α-cristobalite SiO2(101) with 4.9 Q3 silanols (single Si-OH) per nm², reaction O-TaCl4* + AlHMe2 → O-TaHCl3* + AlMe2Cl (ligand swap with a co-reactant; following O-H* + TaCl5 → O-TaCl4* + HCl; the grafted Ta is bonded to one O and one OH of the surface), 1.63 nm² supercell | transition-state theory on RPBE//r²SCAN+rVV10 (remark: not checked against measurements; the saddle may be that of another motion; this method's largest rise lies between other states) | log10 k (s⁻¹) for barrier crossing from the adsorbed state, 100 °C: 11.1 | log10 k (s⁻¹) for barrier crossing from the adsorbed state, 200 °C: 11.5 | log10 k (s⁻¹) for barrier crossing from the adsorbed state, 300 °C: 11.7 | log10 k (s⁻¹) for barrier crossing from the adsorbed state, 400 °C: 11.9